r2SCAN on r2SCAN+rVV10 geometries predicts that an unsupported (101) nanosheet comprising 6 cationic layers of t-Hf0.5Zr0.5O2 (P42/nmc) (indexed on a 3.6 × 3.6 × 5.2 Å cell, Hf and Zr in alternate planes, bare, doped with 1 La for Hf and 1 F for O per 45 Å² cell, dopants in the outermost cation layer) (remark: not checked against measurements; the doped film is only metastable) has an E_sol, La from hexagonal La2O3 and HF, monoclinic HfO2 and H2O given off of -2.948 eV per La and a change in vacuum-level offset upon doping (face nearer the dopants minus far face) of -0.45 eV.